Computed values

Compound & Symmetry & Theory & Result \\
\hline
K3BiO3 & I-43m & G0W0 with spin-orbit coupling & calculated bandgap 4.91 eV \\
potassium thiogallate (KGaS2) & C2/c & HSE06 hybrid DFT & net spin moment 0.00 μB per atom \\
Ba3SnIr2O9 & P63/mmc & HSE06 hybrid DFT & calculated bandgap 1.40 eV \\
Sc2Ni3ZnSb3 & Imm2 & r2SCAN+rVV10 & ρ 7.09 g/cc; energy relative to the most stable decomposition products 48 meV/atom; E_coh per atom 4.39 eV atom⁻¹; DOS at the Fermi level 0.31 per eV per atom \\
WSiO5 & C2/c & HSE06 hybrid DFT & calculated direct band gap 3.86 eV \\
Mg3Be4Te7 & P21 & G0W0 from r2SCAN (with r2SCAN's spin-orbit coupling added) & calculated direct QP gap (G₀W₀+SOC) 3.78 eV; lowest direct bandgap relative to the fundamental bandgap (one-shot GW with spin-orbit interaction) 0.18 eV \\
CdZn7P16 & C2 & r2SCAN+rVV10 & net spin moment 0.00 μB per atom \\
NaMn2FeO6 & Pnma & a learned potential, on slabs that it relaxed and DFT didn't & area-weighted surface energy of the Wulff shape (MLIP-relaxed slabs, no DFT relaxation) 1.24 J m⁻²; relative area of the predominant {hkl} family on the equilibrium crystal shape (ECS), from MLIP-optimized slabs without DFT reoptimization 21 %; flatness of the equilibrium crystal shape from slabs relaxed with a machine-learning potential rather than DFT 1.1; equilibrium crystal shape (ECS) elongation from MLFF-relaxed slabs without DFT relaxation 1.38; Wulff particle sphericity Ψ (surface slabs relaxed by a machine-learning force field, not DFT) 0.93 \\
Pd6In2B & P63mc & DFT (PBEsol) & volume 14.8 Å³/atom \\
Ti3Ru6AlSi2(22-1) & C2/m & r2SCAN meta-GGA & specific surface energy 2.82 J m⁻² \\
TiAl2(001) & I41/amd & r2SCAN meta-GGA & specific surface energy 1.72 J m⁻² \\
MgZr3C2N2 & I4/mmm & r2SCAN meta-GGA & calculated bandgap 0.00 eV \\